DFT results

compound	space group	case	functional	100 × F_cubic/F_harmonic at classical thermal displacements	percentage contribution of four-phonon processes to the scattering of heat-carrying phonons	Wigner coherence term as a percentage of total κ_L
marcasite ferrous disulfide	Pnnm, orthorhombic	calculated at 300 K	r2SCAN meta-GGA	10	7	0.00
divanadium trioxide	P-1, triclinic	calculated at 300 K	r2SCAN+U	15	3	2
YFeW2O8	P-1, triclinic	calculated at 300 K	r2SCAN+U	15	7	16
potassium metaplumbate	P63/mcm, hexagonal	calculated at 600 K	r2SCAN meta-GGA	29	14	21
KNaTiO3	C2/c	at 600 K	r2SCAN meta-GGA	24	25	25
VB4O7	Cmcm, orthorhombic	calculated at 300 K	r2SCAN+U	10	2	2
Sc2SeO6	P321, trigonal	calculated at 600 K	r2SCAN meta-GGA	17	7	28
Sr2YFe3O8	P4/mmm	at 300 K	r2SCAN+U	15	10	15
SrAl2Te4	P4/nbm	at 600 K	r2SCAN+rVV10	26	19	11
AgBi2RuO6	R3, rhombohedral	calculated at 300 K	r2SCAN meta-GGA	17	18	42
genthelvite (Zn4Be3Si3O12S)	-	calculated at 300 K	r2SCAN meta-GGA	14	5	3
Sr3MgIrO6	R-3c, rhombohedral	calculated at 300 K	r2SCAN meta-GGA	15	4	12
monoclinic fergusonite-type holmium orthoniobate	-	calculated at 300 K	r2SCAN meta-GGA	14	8	8
Ca3Si9B36C	R3m	at 600 K	r2SCAN meta-GGA	17	4	5
Mg2CrN3	Cmc21, orthorhombic	calculated at 300 K	r2SCAN meta-GGA	15	7	1
Ag2Ga2GeO6	C2/m, monoclinic	calculated at 600 K	r2SCAN meta-GGA	20	16	8
Ca2SnO2S2	C2/m, monoclinic	calculated at 600 K	r2SCAN meta-GGA	25	20	18
Sr2TmSbO6	P21/c, monoclinic	calculated at 600 K	r2SCAN meta-GGA	20	16	27
TiGeO4	I-4m2, tetragonal	calculated at 300 K	r2SCAN meta-GGA	12	4	2
SrCo3(PO4)3	Imma, orthorhombic	calculated at 300 K	r2SCAN+U	14	5	9
Pd3P2Se6S2	P-3m1, trigonal	calculated at 600 K	r2SCAN+rVV10	25	17	11
Ca2CrTaO6	P21/c	at 300 K	r2SCAN+U	14	6	7
SrThP2S8	P42/mbc, tetragonal	calculated at 600 K	r2SCAN+rVV10	23	15	19
PtSeS	P3m1	at 300 K	r2SCAN+rVV10	13	4	0.00